First-principles data

HCOOH* → HCOO* + H* on Ir(211) at an hfac precoverage of 1.6 nm⁻², 1.82 nm² cell, hfac: hexafluoroacetylacetonate | harmonic transition-state theory on optB88-vdW//rev-vdW-DF2 (remark: the same calculation in rev-vdW-DF2 missed its lab check on clean surfaces' barriers; any barrier to entering the layer is left out) | log10(s$_{r}$) at 300 °C, with s$_{r}$ the reactive sticking coefficient without blocking by the layer 0.0
the reaction Mo(CH2CHCH2)Cp(CO)2* → Mo(CH2CCH2)Cp(CO)2* + H* on Mo(321) precovered with 10.8 NH per nm², 1.67 nm² cell | harmonic transition-state theory on RPBE//rev-vdW-DF2 (remark: may be too fast, as any rise to the separated fragments isn't counted) | log10(s$_{r}$) at 300 °C, with s$_{r}$ the reactive sticking coefficient without blocking by the layer -20.1
reaction Ru(chd)(CO)3* → Ru(CO)3* + chd* on Ru(10-15) precovered with 5.9 O per nm², 1.69 nm² cell, chd: 1,3-cyclohexadiene | harmonic transition-state theory on rev-vdW-DF2 (remark: this method missed its lab check on clean surfaces' barriers; the barrier may be far too high, as the path may not begin at the reactant's lowest pose; the layer rearranges into a higher form than its reference, and a lower one may exist; the search may have missed a lower arrangement of the layer; DFT didn't follow the whole path; may be too fast, as any rise to the separated fragments isn't counted) | log10(s$_{r}$) at 300 °C, with s$_{r}$ the reactive sticking coefficient without blocking by the layer 0.0
reaction Rh(cod)(Cp)* → Rh(cyclo[CH2CH2CHCHCH2CHCHCH])(Cp)* + H* on Rh(211) precovered with 7.9 NH per nm², 1.78 nm² cell, cod: 1,5-cyclooctadiene | harmonic transition-state theory on rev-vdW-DF2 (remark: this method missed its lab check on clean surfaces' barriers; any barrier to entering the layer is left out; may be too fast, as any rise to the separated fragments isn't counted) | log10(s$_{r}$) at 300 °C, with s$_{r}$ the reactive sticking coefficient without blocking by the layer -6.7
WOF$_{4}$(ads) → WOF$_{3}$(ads) + F(ads) on Si-terminated tetragonal WSi$_{2}$(112), N(CH$_{3}$)$_{2}$-precovered at 3.2 nm⁻², lateral cell area: 1.24 nm² | harmonic transition-state theory on r2SCAN+rVV10//rev-vdW-DF2 (remark: the same calculation in rev-vdW-DF2 missed its lab check on clean surfaces' barriers; any barrier to entering the layer is left out; DFT didn't follow the whole path; may be too fast, as any rise to the separated fragments isn't counted) | log10(s$_{r}$) at 300 °C, with s$_{r}$ the reactive sticking coefficient without blocking by the layer -1.2
reaction Mo((CH3)3CN)2(N(CH3)2)2* → Mo((CH3)3CN)2(CH3NCH2)(N(CH3)2)* + H* on Si-terminated tetragonal MoSi2(112) precovered with 4.8 H per nm², lateral cell area: 1.65 nm² | harmonic transition-state theory on RPBE//rev-vdW-DF2 (remark: the barrier may be far too high, as the path may not begin at the reactant's lowest pose; the surface itself rearranges; the layer rearranges into a higher form than its reference, and a lower one may exist; may be too fast, as any rise to the separated fragments isn't counted) | log10(s$_{r}$) at 300 °C, with s$_{r}$ the reactive sticking coefficient without blocking by the layer -32.7
the reaction HI* → H* + I* on Si-terminated TaSi2(10-12) precovered with 6.5 I per nm², 1.53 nm² cell | harmonic transition-state theory on rev-vdW-DF2 (remark: this method missed its lab check on clean surfaces' barriers; the barrier may be too high, as the path starts above the reactants' lowest state; the layer rearranges into a higher form than its reference, and a lower one may exist; the search may have missed a lower arrangement of the layer) | log10(s$_{r}$) at 300 °C, with s$_{r}$ the reactive sticking coefficient without blocking by the layer -8.8